Calculated properties

[G0W0@ωB97X-D3(BJ)//ωB97X-D3(BJ)] gaseous SiF2ClI, name: chlorodifluoroiodosilane (remark: not checked against measurements): binding energy of occupied level 11 (counted from the highest, with levels of like energy grouped) = 22.3 eV, binding energy of occupied level 12 (counted from the highest, with levels of like energy grouped) = 26.4 eV, binding energy of occupied level 13 (counted from the highest, with levels of like energy grouped) = 38.2 eV